Calculated properties

Calculations on K3CdO in Cm with r2SCAN+rVV10 yield a formation energy per atom of -0.7 eV atom⁻¹.

With r²SCAN, we obtain for Zn3SnS2F6 in P-3m1 an electron eff. mass (ab plane) of 0.48 m_e and a c-axis electron effective mass of 0.54 m_e.

Calculations on Cs2K3OsO6 in C2/m with r²SCAN yield a CBM effective mass of 5.90 m_e.

With r²SCAN, we obtain for La4Ge2As in I-42d an electric field gradient Vzz at La of -6.12 ×10²¹ V/m², an asymmetry parameter η of the La EFG tensor of 0.43, an unsigned quadrupole coupling constant (QCC) of La of 30.5 MHz, a La NQR frequency ν_NQR (highest line) of 6.41 MHz, an electric field gradient Vzz at Ge of 3.76 ×10²¹ V/m² and an asymmetry parameter η of the Ge EFG tensor of 0.26.

With r²SCAN, we obtain for FeGa2Al6 in P-62m a per-atom electron population of the occupied Fe(3d) states of 7.2, a centroid of the occupied Fe 3d PDOS (EF = 0) of -1.88 eV, a per-atom electron population of the occupied Ga(4s) states of 1.1, a centroid of the occupied Ga 4s PDOS (EF = 0) of -6.46 eV, a per-atom electron population of the occupied Ga(4p) states of 2.4 and a centroid of the occupied Ga 4p PDOS (EF = 0) of -3.79 eV.

Calculations on BaAu3GaAl in Cmcm with r²SCAN yield a mean Bader charge on barium atoms of 1.42 e, a mean Bader charge on gold atoms of -1.26 e, a mean Bader charge on gallium atoms of 0.49 e and a mean Bader charge on aluminum atoms of 1.86 e.

Calculations on LaCoRh2B in P4/mmm with r²SCAN yield a plasma frequency of 3.52 eV, a r.m.s. Fermi speed of 5.04 ×10⁵ m/s, a product of resistivity and mean free path of 22.2 ×10⁻¹⁶ Ω m², a min. plasma freq. of 3.42 eV, a maximum plasma frequency of 3.71 eV and a product of resistivity and electron mean free path along the most favourable axis of 16.4 ×10⁻¹⁶ Ω m².

With r²SCAN, we obtain for Sr2Tc2Si2C in C2/m a shortest Tc–C bond length of 1.91 Å, a shortest Tc–Si bond length of 2.40 Å and a shortest Sr–C bond length of 2.88 Å.

With r²SCAN, we obtain for HfTi3C2Sb2 in P3m1 an electric field gradient Vzz at Hf of 9.98 ×10²¹ V/m², an asymmetry parameter η of the Hf EFG tensor of 0.00, an unsigned quadrupole coupling constant (QCC) of Hf of 813 MHz and a Hf NQR frequency ν_NQR (highest line) of 174 MHz.

Calculations on PtAuGa in Imm2 with r²SCAN yield a ρλ along the worst axis of 19.4 ×10⁻¹⁶ Ω m².

With r²SCAN, we obtain for TaWGe in P-62m an average QTAIM atomic volume of Ta of 14.4 Å³, an average QTAIM atomic volume of W of 17.3 Å³ and an average QTAIM atomic volume of Ge of 16.0 Å³.

Calculations on RaSr3Ti4O12 in P4/mmm with r²SCAN yield a shortest Ti–O bond length of 1.93 Å, a shortest Sr–O bond length of 2.74 Å and a shortest Ra–O bond length of 2.79 Å.

Calculations on BaMgSe2 in Pnma with r2SCAN+rVV10 shifted to the HSE06 gap yield a calculated absorption onset relative to the band gap of 0.87 eV, an E_onset (direct absorption, α = 10/μm) of 3.94 eV, a coefficient of direct absorption for 589 nm light of 0.00 per μm and an ideal solar cell efficiency η (thickness L = 0.5 μm, direct absorption) of 2.9 %.

Calculations on Rb2AgRhF6 in Fm-3m with r²SCAN yield a band gap pressure coefficient of 22.7 meV/GPa, a calculated volumetric deformation potential of the energy gap of -1.29 eV, a calculated hydrostatic deformation potential of the lowest direct gap (dE/d ln V) of -1.68 eV and an incompressibility K of 57.1 GPa.

With r2SCAN+rVV10, we obtain for C16H14Cl2Cu2N2O2 in P21/c a rigidity modulus of 7.9 GPa, a modulus of elasticity of 20.8 GPa, a ν of 0.31, a density ρ of 1.95 g cm⁻³, an incompressibility K of 17.6 GPa and a universal elastic anisotropy index of 1.7.

With r²SCAN, we obtain for Ca2NiCuGa in Imm2 a mean Bader charge on calcium atoms of 1.30 e, a mean Bader charge on nickel atoms of -0.99 e, a mean Bader charge on copper atoms of -0.85 e and a mean Bader charge on gallium atoms of -0.77 e.

With r²SCAN, we obtain for K3HoSi2O7 in P63/mcm an electron eff. mass (ab plane) of 0.61 m_e and a c-axis electron effective mass of 0.51 m_e.

With r2SCAN+rVV10, we obtain for NpB2O6 in C2 a second-order elastic constant C11 of 42.7 GPa, a second-order elastic constant C12 of 16.9 GPa, a second-order elastic constant C13 of 51.7 GPa, a second-order elastic constant C22 of 274 GPa, a second-order elastic constant C23 of 52.9 GPa and a second-order elastic constant C33 of 135 GPa.

Calculations on Ba3Sc2Bi4 in C2/m with r2SCAN+rVV10 yield a per-atom electron population of the occupied Ba(5p) states of 6.0, a centroid of the occupied Ba 5p PDOS (EF = 0) of -14.25 eV, a per-atom electron population of the occupied Sc(3d) states of 1.7, a centroid of the occupied Sc 3d PDOS (EF = 0) of -1.93 eV, a per-atom electron population of the occupied Bi(6s) states of 1.8 and a centroid of the occupied Bi 6s PDOS (EF = 0) of -10.62 eV.

Calculations on Mg5PtAu6 in Immm with r²SCAN yield an average imaginary part of the interband relative permittivity (800–2500 nm) of 49.

With r²SCAN, we obtain for CaAl2Si2 in P-3m1 a solar absorptance at zero transmittance of 57 %, a visible light transmittance of a 10 nm film of 25 %, a bandwidth of hyperbolic dispersion of 0.02 eV and an average imaginary part of the interband relative permittivity (800–2500 nm) of 1.3.

With r²SCAN, we obtain for LaSiP in Cmcm a plasma frequency of 4.14 eV, a r.m.s. Fermi speed of 8.36 ×10⁵ m/s, a product of resistivity and mean free path of 25.0 ×10⁻¹⁶ Ω m², a min. plasma freq. of 0.77 eV, a maximum plasma frequency of 6.05 eV and a product of resistivity and electron mean free path along the most favourable axis of 12.2 ×10⁻¹⁶ Ω m².

Calculations on Fe2Pt5 in C2/c with r²SCAN yield an absolute value of the spin moment μS at the Fe site (SOC included) of 3.42 μ_B and a net spin moment with SOC of 8.33 μB per formula unit.

Calculations on ZrTiAuIn in P4mm with r²SCAN yield a ρλ along the worst axis of 22.4 ×10⁻¹⁶ Ω m² and a transport spin polarization Pt of 3 %.